Formula; Case; Theory; Remark; Result
interstitial N at the coincidence interface of NiAl(110) with two sheets of graphene; one solute atom per 1.04 nm², matched at 9:20 surface cells, rotated by 30°, graphene strained by 0.8% and -1.2%; RPBE+D4; "not checked against measurements; an idealized interface, with no sites tried inside the graphene"; lowest segregation energy relative to an interstitial site in bulk NiAl (negative = favored) -1.63 eV
gaseous chlorodiethylaluminium (AlEt2Cl); "C atom (bonded to 3 H and C; one of 2 alike), isolated molecule"; r²SCAN ΔSCF on r²SCAN+rVV10 geometries; its lab check passed, but lacked some of these elements; "carbon 1s ionisation energy referred to the vacuum level and calibrated against one measured line 290.53 eV; ΔBE(C 1s) vs. gas-phase CH4 (reference C bonded to 4 H) -0.31 eV; initial-state term of ΔE_B(C 1s) relative to C attached to 4 H in CH4 gas 0.34 eV; final-state effect on the C 1s core-electron binding energy shift from C bonded to 4 H in gaseous CH4 -0.65 eV"